{"compound": "AlSb", "system": "germanium substituting for antimony (Ge_Sb), 1×10²⁰ cm⁻³ of defects in the -1 charge state, neglecting phonon-carrier scattering", "method": "r2SCAN + T-matrix and Boltzmann transport", "remark": "this method missed its lab check on dopants that give free carriers; the defect's scattering is probably a little low", "lattice thermal conductivity κL at 300 K including only the force-constant perturbation of the defect [W/m-K]": 55.5}
{"compound": "(2×1)-reconstructed Si(001) slab with the remaining surface sites capped by Cl atoms", "system": "reaction SiH2Br2(g) → SiH2Br* + Br* (dissociative adsorption) at the two atoms of one dimer (bare Si and bare Si), cell area 2.36 nm²", "method": "r2SCAN+rVV10", "Si-Si distance at the transition state (a bond that the reaction forms) [Å]": 2.88, "TS bond length of the new Br-Si bond [Å]": 2.41, "saddle-point distance R(Si···Br) of the bond broken in the reaction [Å]": 2.41}
{"compound": "AlN", "system": "carbon substituting for aluminum (C_Al), q = 0, 1 unpaired e⁻, off-site C, n_def = 1 × 10²⁰ cm⁻³", "method": "HSE06 (partly with r2SCAN force constants) + T-matrix and Boltzmann transport", "remark": "the same calculation in r2SCAN missed its lab check; leaves out scattering by the defect's spin or reorientation", "average phonon-defect scattering rate at 2 THz [ns⁻¹]": 0.31, "average phonon-defect scattering rate at 3 THz [ns⁻¹]": 1.6, "average phonon-defect scattering rate at 4 THz [ns⁻¹]": 5.6, "average phonon-defect scattering rate at 6 THz [ns⁻¹]": 61, "average phonon-defect scattering rate at 8 THz [ns⁻¹]": 110, "average phonon-defect scattering rate at 12 THz [ns⁻¹]": 130}
{"compound": "alpha-quartz SiO₂", "system": "carbon–magnesium defect pair (C_O–Mg_Si), charge 0, spin 1, about C1 symmetry, nucleus: Mg with 4 O at 1.84 to 2.21 Å, part of the defect, 2.84 Å from the atom with the most spin", "method": "PBEsol on HSE06 geometries", "remark": "the ground state is unsure", "CQ(²⁵Mg) [MHz]": -21.3, "N↑ − N↓ in the atom's Voronoi cell [electrons]": 0.010}
{"compound": "gas-phase reaction Ti(OEt)4 + NH3 → Ti(NH2)(OEt)3 + EtOH", "method": "r2SCAN-D4//PBE0-D3(BJ)", "remark": "not checked against measurements; the saddle lies below the separated products; the barrier from the reactants' complex may be much higher", "enthalpy of activation at 298 K (one step, relative to separated reactants) [kJ/mol]": 44.3}
{"compound": "gas-phase ion-pair formation e⁻ + Ta(NEtMe)2 → Ta(NEtMe)⁻ + NEtMe⁺ (rearranged) + e⁻", "method": "r2SCAN-D4//ωB97X-D3(BJ)", "remark": "not checked against measurements", "Eth (thermochemical, 0 K) [eV]": 9.00}
{"compound": "BHOH adsorbed on Mo(111)", "method": "rev-vdW-DF2", "shortest B–Mo bond length between adsorbate and surface [Å]": 2.27, "shortest H–Mo bond length between adsorbate and surface [Å]": 1.88, "shortest O–Mo bond length between adsorbate and surface [Å]": 2.30, "B–H bond distance in the adsorbate [Å]": 1.32, "B–O bond distance in the adsorbate [Å]": 1.48, "O–H bond distance in the adsorbate [Å]": 0.98}
{"compound": "VSi2", "space_group": "P6222", "system": "(10-10) surface, outer planes as cut: Si2/V/Si2/Si at depths of 0.0/0.6/1.3/1.9 Å", "method": "optB88-vdW//rev-vdW-DF2", "remark": "not checked against measurements", "specific surface energy (at mid-range chemical potentials) [J m-2]": 2.2}
{"compound": "CH₃C(N)NH* dissociation to CH₃C(N)N* + H* on the CoAl(110) surface exposing both Al and Co", "method": "r2SCAN+rVV10//rev-vdW-DF2", "remark": "not checked against measurements; the slab's lower magnetic state isn't used", "energy change of the surface reaction, each species adsorbed on its own [eV]": -0.29}
{"compound": "wet chemical oxidation of the Ga-As bond in GaAs (cluster model Ga(OH)₂(H₂O)-AsH₂) by aqueous H₂O₂", "system": "reactants plus 4 explicit H2O, etchant conc. 1 M, multistep oxidative route", "method": "ωB97M-V/C-PCM//B3LYP-D4", "remark": "this method missed its lab check; probably too high, as this functional overestimates saddles with a long O-O bond; includes the metal's uptake of water; the metal may hold too few waters", "Gibbs energy of the first transition state relative to the separated reactants (As-O forms, O-O breaks and 2 H transfers, 25 °C) [kJ/mol]": 109.9}
{"compound": "amorphous indium gallium oxide with an atomic In:Ga ratio of 3:1", "system": "O atom (bonded to 3 In and 1 Ga; 3.63 Å from the defect) at interstitial H (charge +1; as a hydroxyl; nearest metals In at 2.7 Å, In at 2.8 Å, In at 2.8 Å, In at 3.0 Å and In at 3.0 Å)", "method": "LAK on r2SCAN geometries", "remark": "such values missed their lab check; a learned potential made the glass; includes a lasting rearrangement of the glass", "¹⁷O quadrupolar coupling constant C_Q [MHz]": 1.57}
{"compound": "BN", "space_group": "F4̄3m", "system": "carbon–vacancy defect pair (C_B–V_B), charge -2, atom: C with 4 N at 1.39 to 1.57 Å, part of the defect", "method": "PBEsol ΔSCF on r2SCAN geometries", "remark": "such values missed their lab check", "C 1s BE shift referenced to the carbon-on-nitrogen defect with charge -1 [eV]": 7.05}
{"compound": "monoclinic HfO₂", "space_group": "P2₁/c", "system": "tungsten–hydrogen defect pair (W_Hf–Hᵢ), lowest-energy configuration for each charge state", "method": "hybrid DFT (HSE06)", "remark": "the supercell may bias an open shell's anisotropy; not checked against measurements", "formation energy sensitivity to equibiaxial tensile strain in the (001) plane for the defect with charge 0, ∂E_form/∂ε [meV/%]": -22, "strain coefficient of the formation energy for uniaxial stress along [100], tension positive, charge state q = 0 [meV/%]": 16}
{"compound": "InGaZnO₄", "space_group": "P2/m", "system": "magnesium–vacancy defect pair (Mg_Zn–V_O), cation-ordered model, O sublattice site surrounded by 3 In + 1 Zn at 2.12 Å on average, spin moment 1 μB at charge +1 and 0 μB at charge 0, higher-energy local minimum at charge 0", "method": "HISS", "remark": "one charge is never the lowest (negative U); the pair isn't bound at some charges; such barriers missed their lab check, and real ones can be far lower", "classical electron capture barrier at charge +1 from the configuration coordinate diagram [eV]": 0.01, "Marcus-theory energy barrier to electron capture, initial charge +1 [eV]": 0.01, "height of the crossing point above the initial-state minimum in the configuration coordinate diagram, hole capture at q = 0 [eV]": 1.11, "Marcus hole-capture barrier, q = 0 [eV]": 1.19}
{"compound": "gas-phase abstraction Ru(cymene)(tmm) + H → Ru(cyclo[C(CH(CH2)(CH3))CHCHC(CH3)CHCH])(tmm) + H2", "system": "cymene: p-cymene, tmm: trimethylenemethane", "method": "r2SCAN-D4//ωB97X-D3(BJ)", "remark": "the same calculation in ωB97M-V missed its lab check on transition metals' reaction enthalpies", "ΔrH(298 K) [kJ/mol]": -26.6}
{"compound": "amorphous Si₃N₄ with 4.3 NH₂ and 4.3 NH per 100 Å² of surface", "system": "reaction N-H* + Ru(dmpd)2 → N-Ru(dmpd)* + Hdmpd (Ru(dmpd)2 = bis(2,4-dimethylpentadienyl)ruthenium) at a full inhibitor layer of acetylacetone (enol) (bound by Hacac + NH2* → C5H7O2* + NH3; 3.4 per nm²), 1.16 nm² surface unit cell, gas-phase pressure of 10 Pa", "method": "transition-state theory on r2SCAN+rVV10", "remark": "not checked against measurements; from a constrained structure, not a true saddle; its edge-sharing tetrahedra may be unusually reactive; one patch of a glass that a learned potential made; the slab has a lower form; with estimated vibrations", "log10 of the forward prefactor in s⁻¹ at 250 °C, with the adsorbed state as the initial state": 12.9, "log10 k_fwd (k_fwd in s⁻¹, adsorbed reactant) at 250 °C": -79.7}